Simulation summary

## monoclinic hafnium dioxide (P21/c, #14), Mg_Hf–S_O center
DFT-HSE06 results
metastable (+3/+2) triple donor level above the valence band: 0.57 eV
metastable (+3/+2) triple donor level below the conduction band: 5.12 eV
metastable (+2/+1) double donor level above the valence band: 3.44 eV
metastable (+2/+1) double donor level below the conduction band: 2.24 eV
metastable (+1/0) donor level above the valence band: 1.62 eV
metastable (+1/0) donor level below the conduction band: 4.07 eV

## tetragonal strontium titanium oxide (I4/mcm, #140), Fe_Ti
DFT-r2SCAN results
remark: sensitive to the host's soft mode; the perfect host can distort, which the reference lacks
metastable (+1/0) donor level above the valence band: 0.89 eV
metastable (0/−1) acceptor level above the valence band: 0.83 eV

## alpha-quartz silicon(IV) oxide, Hf_Si–Na_i center
DFT-HSE06 results
remark: the host may rearrange around Hf_Si–Na_i(-1)
metastable (0/−1) acceptor level above the valence band: 5.82 eV
metastable (0/−1) acceptor level below the conduction band: 1.97 eV

## theta-aluminium oxide, Si_Al
DFT-r2SCAN results
metastable (+1/0) donor level above the valence band: 5.34 eV
metastable (0/−1) acceptor level above the valence band: 5.40 eV